Computed values

When a C atom (in C8H25N4Sn; bonded to 3 H and N; C-N 1.47 Å; one of 2 alike) of reacted Sn(NMe2)4 (turned into C8H25N4Sn (with H from the slab, on Hf and O)) on ($\bar{1}$11) face of monoclinic-phase HfO$_2$ hydroxylated to 2.3 terminal and 2.3 bridging OH nm⁻² with 2.3 coadsorbed H$_2$O nm⁻² (surface coverage 0.76 nm⁻²) is calculated with HSE06 ΔSCF on r2SCAN+rVV10 geometries (remark: not checked against measurements; other products may be lower), the carbon 1s binding energy minus that of carbon bonded to 3 hydrogen atoms and one nitrogen atom in gaseous Sn(NMe2)4 is -0.10 eV.
When a C atom (bonded to H and 2 C; one of 5 alike) of intact adsorbed aniline on hydroxylated α-Al$_2$O$_3$(1$\bar{1}$02) surface with 4.1 terminal and 4.1 bridging OH groups per nm² (surface coverage 0.82 nm⁻²) is calculated with PBEsol ΔSCF on r2SCAN+rVV10 geometries (remark: not checked against measurements), the C 1s core-level shift (CLS) vs. C bonded to H and 2 C in gas-phase aniline, averaged over 5 such atoms is -0.28 eV.